Computed values

Task: estimate the r²SCAN result for the Ti-Zn-Al compound TiZn2Al5 (C2/m) ((010) in-plane biaxial strain of -2%).
Answer: density of states within about 0.2 eV of the Fermi level 0.318 states/eV per atom, energy relative to the unstrained cell 8.238 meV/atom and mean in-plane stress, positive in tension -4.265 GPa

Task: estimate the r²SCAN result for the zinc gold phosphide ZnAu5P (P4/mmm) (remark: doubtful).
Answer: density of states within about 0.2 eV of the Fermi level 0.355 states/eV per atom

Task: estimate the LDA (VWN) result for Ti2AlSi2 (Immm).
Answer: density of states within about 0.2 eV of the Fermi level 0.519 states/eV per atom

Task: estimate the PBEsol result for the La-Ni compound LaNi (Cmcm) ((001) in-plane biaxial strain of -2%).
Answer: density of states within about 0.2 eV of the Fermi level 0.802 states/eV per atom, mean Fermi velocity 4.096 10⁵ m/s, energy relative to the unstrained cell 3.015 meV/atom and mean in-plane stress, positive in tension -1.078 GPa

Task: estimate the r²SCAN-L result for RhN2 (Pnnm) (+0.8% uniaxial strain along [010]).
Answer: density of states within about 0.2 eV of the Fermi level 0.548 states/eV per atom

Task: estimate the PBEsol result for the Ru-Pt compound Ru7Pt (Fmm2) (uniaxial strain ∥ [010]: -1%).
Answer: density of states within about 0.2 eV of the Fermi level 0.843 states/eV per atom, energy relative to the unstrained cell 2.723 meV/atom and uniaxial stress, positive in tension -6.250 GPa

Q: What does mBEEF give for the Mn-Ga-Pb compound Mn4GaPb3 (R3)?
A: The density of states within about 0.2 eV of the Fermi level is 0.636 states/eV per atom, the spin polarisation near the Fermi level is -37.42 % and the largest spin moment on one atom is 4.049 μB.

Task: estimate the HSE06 result for the Ir-Ni compound Ir5Ni3 (I-4m2) ((001) in-plane biaxial strain of -2.4%).
Answer: density of states within about 0.2 eV of the Fermi level 0.888 states/eV per atom, energy relative to the unstrained cell 23.88 meV/atom and mean in-plane stress, positive in tension -13.22 GPa

Task: estimate the OFR2 result for the Hf-Fe-Ir compound HfFe6Ir (P4/mmm) (lattice fixed to that of VFe6Ir).
Answer: density of states within about 0.2 eV of the Fermi level 0.668 states/eV per atom, spin polarisation near the Fermi level 2.89 % and largest spin moment on one atom 2.563 μB

Q: What does PBEsol give for the Cr-Rh compound CrRh4 (I4/m) ((001) in-plane biaxial strain of -2%)?
A: The density of states within about 0.2 eV of the Fermi level is 1.104 states/eV per atom, the spin polarisation near the Fermi level is 11.49 %, the largest spin moment on one atom is 1.382 μB, the energy relative to the unstrained cell is 14.91 meV/atom and the mean in-plane stress, positive in tension is -9.245 GPa.

Task: estimate the r²SCAN result for Ir2Al3 (I4/mmm).
Answer: density of states within about 0.2 eV of the Fermi level 0.592 states/eV per atom

Task: estimate the v2-sregTM result for the iron titanium silicide Fe4TiSi3 (P4/mmm) (+2% biaxial strain in (001), no Poisson relaxation).
Answer: density of states within about 0.2 eV of the Fermi level 0.163 states/eV per atom

Q: What does PBEsol give for the Co-Ni-Cu compound Co2NiCu2 (C2/m) (uniaxial strain ∥ [010]: -1%)?
A: The density of states within about 0.2 eV of the Fermi level is 1.027 states/eV per atom, the spin polarisation near the Fermi level is -67.55 %, the largest spin moment on one atom is 1.548 μB, the energy relative to the unstrained cell is 0.826 meV/atom and the uniaxial stress, positive in tension is -2.714 GPa.

Task: estimate the LDA result for the Y-Fe-Ni compound YFeNi4 (F-43m).
Answer: density of states within about 0.2 eV of the Fermi level 1.280 states/eV per atom, spin polarisation near the Fermi level -71.29 % and largest spin moment on one atom 2.991 μB

Q: What does vdW-DF3-opt2 give for the Ba-Cu-Al compound BaCu2Al (R-3m)?
A: The density of states within about 0.2 eV of the Fermi level is 0.548 states/eV per atom and the mean Fermi velocity is 5.482 10⁵ m/s.

Q: What does GFN1-xTB (tight binding) give for epsilon-titanium monoxide (+1.5% biaxial strain in (0001), no Poisson relaxation)?
A: The density of states within about 0.2 eV of the Fermi level is 0.961 states/eV per atom, the energy relative to the unstrained cell is 6.265 meV/atom and the mean in-plane stress, positive in tension is 5.718 GPa.

Q: What does LDA give for Sc6MnZnN2 (R32)?
A: The density of states within about 0.2 eV of the Fermi level is 1.107 states/eV per atom, the spin polarisation near the Fermi level is -12.94 % and the largest spin moment on one atom is 3.272 μB.

Task: estimate the HSE12s result for the strontium zirconium tantalum oxide Sr2ZrTaO6 (Fm-3m) (uniaxial strain ∥ [110]: -1%).
Answer: density of states within about 0.2 eV of the Fermi level 0.181 states/eV per atom

Task: estimate the rVV10 result for C49 titanium disilicide.
Answer: density of states within about 0.2 eV of the Fermi level 0.266 states/eV per atom

Q: What does PBEsol give for Mg2SnHg2S5 (R3m)?
A: The density of states within about 0.2 eV of the Fermi level is 0.147 states/eV per atom.

Task: estimate the PBEsol result for Nb2TaSiGe5 (C2) (-1.2% biaxial strain in the (001) plane) (remark: doubtful).
Answer: density of states within about 0.2 eV of the Fermi level 0.398 states/eV per atom

Task: estimate the r²SCAN result for the Y-Cu-Sn compound YCu2Sn2 (P4/nmm) ((001) in-plane biaxial strain of -1%).
Answer: density of states within about 0.2 eV of the Fermi level 0.317 states/eV per atom, energy relative to the unstrained cell 1.697 meV/atom and mean in-plane stress, positive in tension -1.316 GPa

Q: What does rev-vdW-DF2 give for ordered MnSn0.5Ge0.5 (I4mm)?
A: The density of states within about 0.2 eV of the Fermi level is 0.642 states/eV per atom and the mean Fermi velocity is 1.331 10⁵ m/s.

Q: What does PBEsol give for the yttrium gold silicide YAuSi (P6_3/mmc) (lattice fixed to that of YCuSi)?
A: The density of states within about 0.2 eV of the Fermi level is 0.387 states/eV per atom, the shear modulus (Hill average) is 73.60 GPa, the Young's modulus (Hill average) is 192.8 GPa, the elastic constant C11 is 338.6 GPa, the elastic constant C12 is 165.2 GPa and the elastic constant C13 is 126.9 GPa.